Simulation summary

Compound; System; Functional; Remark; Overall barrier height with desorption, max(Ej − Ei) for state j after state i [eV]
pristine amorphous HfO2 surface; "etch step *Hf + *OH + HCl(g) → *Hf-Cl + H2O(g) (HCl turning OH into H2O; once the site has reacted with 1 HCl), 1.19 nm² surface cell"; RPBE//r2SCAN+rVV10; "not checked against measurements; a barrierless path may exist; a higher saddle may lie on the way; one patch of a glass that a learned potential made"; 0.36
amorphous SiO2 surface with 4.1 OH nm⁻²; etch step (*O)2Si(OH)2 + HF(g) + NH3(g) → (*O)SiF(OH)2 + *OH + NH3(g) (HF breaking the Si-O back bond, with NH3 as the proton's relay), 1.45 nm² cell, Si site starting with 1.60, 1.63, 1.64 and 1.64 Å bonds to O; ωB97M-V//r2SCAN+rVV10; "r2SCAN+rVV10 missed its lab check on barriers; a better way to the gas may need less; a higher saddle may lie on the way; one patch of a glass that a learned potential made; one site of one small amorphous model; the saddle covers only a later part of the step; the surface is metastable, as it has a lower form"; 1.10